Simulation summary

Task: estimate the r2SCAN ΔSCF on r2SCAN+rVV10 geometries result for a surface Ti atom (bonded to 5 O, and to S of the adsorbate; 0.8 Å below the adsorbate-free surface's top heavy atom) beside intact adsorbed thiophene on bare (101) surface of anatase TiO2 (surface concentration Γ = 0.86 nm⁻²) (remark: its lab check passed, but had no case like this; its calibration, in a metal, may not carry over; less sure, as electrons probably drifted into a level that the hole pulls down; less sure for a transition metal in a compound).
Answer: EB(Ti 2p3/2) (adsorbate-free surface E_vac = 0, calibrated to one experimental line) 463.26 eV

Q: What does r2SCAN ΔSCF on r2SCAN+rVV10 geometries give for a surface Ti atom (bonded to 5 N, and to F of the adsorbate; level with the adsorbate-free surface's top heavy atom; one of 4 alike) beside the adsorbed product of the step WF6 → WF5* + F* on bare TiN (100) substrate (surface concentration Γ = 0.86 nm⁻²) (remark: its lab check passed, but had no case like this; the program warned about the relaxation's electronic state; its calibration, in a metal, may not carry over; the product may have lower forms)?
A: The Ti 2p3/2 core-level binding energy (CLBE, Fermi-level reference, aligned to one measured peak) is 454.93 eV.